DFT results

Compound & Symmetry & System & Theory & Surface energy [J/m2] \\
\hline
La$_3$Sn$_7$ & Cmmm & (0 1 0) face, terminated by Sn over La & DFT (r2SCAN) & 0.8 \\
Ba$_3$(BO$_3$)As & P6$_3$/mmc & (10$\bar{1}$3) face, terminated by a half layer of As over BaO$_3$ & DFT (r2SCAN) & 0.8 \\